First-principles data

compound; system; method; remark; binding energy per atom relative to isolated adatoms (positive = bound) [eV]
4-atom Pd cluster on CH3-terminated Si(111), with one CH3 per top-layer Si atom; most stable cluster geometry obtained, surface reaction not included; r2SCAN+rVV10; "this method missed its lab check; may include a change of the surface itself; an atom lies within the surface; the lowest form lies wholly beneath the top layer; the flat form isn't level"; 0.32